Calculated properties

aqueous-phase [Mn(C<sub>4</sub>H<sub>3</sub>O<sub>6</sub>)(H<sub>2</sub>O)<sub>3</sub>]− (octahedral, sextet, ligand bound by 1 alcohol O and 2 carboxyl O, protonated at alcohol O; ligand, in any protonation state: L-tartrate) was studied in B3LYP-D4/C-PCM with 12 explicit outer waters, where its average of the Mn–O(alcohol) bond lengths equals 2.123 Å, its avg. d(Mn–O_carboxyl) equals 2.204 Å, its mean manganese–oxygen distance for inner-sphere water ligands equals 2.255 Å, its no. of H-bonds donated to outer H₂O equals 6 and its number of H-bonds accepted from outer-shell waters equals 9.